{"compound": "NbW3S7Se", "space_group": "No. 156", "system": "neutral W vacancy (site 1 of 3), simulation box of 36 atoms", "method": "r2SCAN+D3(BJ)", "density of states within about 0.4 eV of the Fermi level [states/eV per atom]": 0.347}
{"compound": "Ti3Mo3Ge2Si", "space_group": "No. 157", "system": "neutral Ti-on-Ge antisite defect, simulation box of 27 atoms", "method": "DFT (r2SCAN)", "density of states within about 0.4 eV of the Fermi level [states/eV per atom]": 0.723}
{"compound": "U3Ga5", "space_group": "Cmmm", "system": "Ge substituting for Ga (site 2 of 3), 10% Ge", "method": "PBEsol+SOC", "remark": "doubtful", "density of states within about 0.4 eV of the Fermi level [states/eV per atom]": 1.520, "net spin moment of the cell [μB]": 3.065, "largest spin moment on one atom [μB]": 0.576, "largest orbital moment on one atom, in size [μB]": 0.264}
{"compound": "SnW2MoS8", "space_group": "No. 25", "system": "S-site As (next to 1 Mo and 2 W), substitution level 1/16", "method": "rev-vdW-DF2", "density of states within about 0.4 eV of the Fermi level [states/eV per atom]": 0.341}
{"compound": "Sr2Pt3NiAl4", "space_group": "No. 115", "method": "DFT (r2SCAN)", "density of states within about 0.4 eV of the Fermi level [states/eV per atom]": 0.500}
{"compound": "La14AlSn", "space_group": "P4/mmm", "system": "neutral He interstitial, 32-atom cell", "method": "DFT (PBEsol)", "density of states within about 0.4 eV of the Fermi level [states/eV per atom]": 1.265}
{"compound": "CoNi3Al4", "space_group": "No. 65", "system": "Al-site Zn, 4.17% Zn doping", "method": "HISS", "density of states within about 0.4 eV of the Fermi level [states/eV per atom]": 0.197, "spin polarisation near the Fermi level [%]": 7.83, "largest spin moment on one atom [μB]": 1.550}
{"compound": "TiWP2", "space_group": "P-3m1", "system": "neutral Ti interstitial, 36-atom cell", "method": "AM05", "density of states within about 0.4 eV of the Fermi level [states/eV per atom]": 0.477}